First-principles data

Within DFT (PBEsol), PbZrO3 in Amm2 (+1.5% uniaxial strain along [001]) is found to have an effective mass of electrons of 0.35 m₀.

Within DFT-LDA, Zn4Ru2La3 in C2/m is found to have an electronic density of states near the Fermi level (within about 0.2 eV) of 0.580 states/eV per atom.